Simulation summary

| formula | symmetry | theory | remark | excess enthalpy over a mechanical mixture of P4/mmm Mg4SiGe and P4/mmm Mg4SnSi [meV atom⁻¹] |
|---|---|---|---|---|
| tetragonal SnMg8Si2Ge | No. 139 | revTPSS | doubtful: it includes the strain energy of another functional's geometry | 2.289 |